Calculated properties

When Fe3Co2Mn [P-3m1, no. 164] is calculated with DFT-PBE, the V/N is 11 A^3/atom.

When PtNi2 [Cmmm, no. 65] is calculated with DFT (LDA), the calculated density is 14.71 g cm⁻³, the average nearest-neighbor distance is 2.508 angstrom, the unit cell dimension a is 3.630 angstrom, the lattice constant b is 10.91 angstrom and the c-axis length is 3.560 angstrom.

When Zr3TiN4 [R-3m] (-1% biaxial strain in the (0001) plane) is calculated with DFT-PBEsol, the density of states within about 0.2 eV of the Fermi energy is 0.323 states/eV per atom, the total energy per atom referenced to zero strain is 3.242 meV/atom and the mean in-plane stress (negative in compression) is -4.798 GPa.

We ran DFT-PBE on NbWSi4 [C2/m, no. 12] and found that its density of states within about 0.2 eV of the Fermi energy is 0.264 states/eV per atom.